Calculations on Mg on Si's site in 3C-SiC (F-43m) (net spin 3 μB at charge +1 and 2 μB at charge 0) with DFT-r2SCAN (remark: such values missed their lab check) yield a 0 K emission peak width (FWHM) for capture of a CBM electron by the +1 charge state of 0.26 eV.